First-principles data

- Mg2Cd3Hg3S8 (magnesium cadmium mercury sulfide) in P222: PBE electron band mass 0.12 m_e
- TaVO5 in P2/m, +1% biaxial strain in the (001) plane: PBEsol (remark: doubtful) electron band mass 1.45 m_e
- Mg3Zn3S5Se in P3m1: r2SCAN electron band mass 0.23 m_e
- IrAsS in Pmn21: LDA electron band mass 0.55 m_e
- Ga7P4As3 in Cm: PBEsol electron band mass 0.07 m_e
- TaNbS5 (tantalum niobium sulfide) in Pmm2: rSCAN electron band mass 1.03 m_e
- tetragonal LaOBiS2, -0.75% strain applied along the [110] axis: r2SCAN+rVV10 electron band mass 0.24 m_e
- Cs2SiSe3 in C2/m: PBEsol electron band mass 1.20 m_e
- BaCaHfZrO6 in I-4, (100) biaxial strain, ε_∥ = +1%, ε_⊥ = 0: PBEsol electron band mass 1.22 m_e
- ZrBr4 (zirconium bromide) in P2/c, -1.5% biaxial strain parallel to (001): rev-vdW-DF2 (remark: doubtful: the k-points may have missed a band edge, or a crossing of bands) electron band mass 2.87 m_e
- Mo2SSe3 in P-6m2, (0001) biaxial strain, ε_∥ = -1.5%, ε_⊥ = 0: GFN1-xTB (tight binding) (remark: doubtful: it relaxed to a cell whose proportions differ from the given one's by over 8%) electron band mass 1.39 m_e
- Li2HfWO6 (lithium hafnium tungsten oxide) in R3, -3% strain applied along the [0001] axis: PW91 (remark: doubtful) electron band mass 1.19 m_e
- ScAl3N4 in Cm: r2SCAN electron band mass 0.33 m_e
- CuBiCl4 in C2/m: LDA electron band mass 0.60 m_e
- Al3Ta3N8 (aluminum tantalum nitride) in R-3m: PBE electron band mass 0.40 m_e
- TiSiO4 in P2/c: PBEsol (remark: doubtful) electron band mass 2.11 m_e